Calculated properties

Within PBEsol+D3(BJ), In₂Ga₂AlAs₃P₂ in Cm, no. 8 is found to have a calculated electronic band gap of 0.62 eV.